Calculated properties

r²SCAN run on LiHB2O4 (space group P21) finished: density = 2.72 g/cm³, cohesive energy = 5.68 eV/atom
PBE run on cubic TaOsIrZn (space group F-43m, cubic) finished: volume = 15.1 Å³/atom
PBE run on tetragonal PrCu2Ge2 (space group I4/mmm, tetragonal) (remark: 4f moments left out) finished: magnetic moment = 0.00 μB/atom
r²SCAN run on monoclinic CaLaCu (space group P2_1/m, monoclinic) finished: volume = 31.6 Å³/atom